First-principles data

1. LaNi$_4$Ga [No. 65]: r²SCAN elastic constant (C11) 208 GPa, elastic constant (C12) 92.7 GPa, elastic constant (C13) 102 GPa, elastic constant (C22) 215 GPa, elastic constant (C23) 94.6 GPa, elastic constant (C33) 251 GPa
2. Ba$_2$RhC$_2$ [No. 164]: r²SCAN elastic constant (C11) 75.2 GPa, elastic constant (C12) 43.1 GPa, elastic constant (C13) 26.1 GPa, elastic constant (C33) 270 GPa, elastic constant (C44) 1.9 GPa, elastic constant (C14) -3.9 GPa
3. fluorosulphonic acid [No. 19]: r2SCAN+rVV10 elastic constant (C44) 12.6 GPa, elastic constant (C55) 7.7 GPa, elastic constant (C66) 7.4 GPa
4. Ti$_8$MnGe$_2$ [No. 71]: r²SCAN elastic constant (C11) 234 GPa, elastic constant (C12) 74.3 GPa, elastic constant (C13) 80.9 GPa, elastic constant (C22) 206 GPa, elastic constant (C23) 75.7 GPa, elastic constant (C33) 208 GPa
5. Mg$_5$CuAu$_6$ [No. 71]: r²SCAN elastic constant (C44) 61.0 GPa, elastic constant (C55) 10.3 GPa, elastic constant (C66) 57.2 GPa
6. monoclinic LiErO$_2$: r²SCAN elastic constant (C11) 159 GPa, elastic constant (C12) 88.9 GPa, elastic constant (C13) 83.9 GPa, elastic constant (C22) 230 GPa, elastic constant (C23) 108 GPa, elastic constant (C33) 209 GPa
7. Ba$_4$PdCu [No. 10]: r2SCAN+rVV10 elastic constant (C44) 5.6 GPa, elastic constant (C55) 4.7 GPa, elastic constant (C66) 5.5 GPa, elastic constant (C15) -0.8 GPa, elastic constant (C25) -1.8 GPa, elastic constant (C35) -1.0 GPa
8. CdZn$_2$PBr$_3$ [No. 6]: r2SCAN+rVV10 elastic constant (C11) 46.7 GPa, elastic constant (C12) 12.9 GPa, elastic constant (C13) 12.0 GPa, elastic constant (C22) 66.2 GPa, elastic constant (C23) 26.4 GPa, elastic constant (C33) 53.3 GPa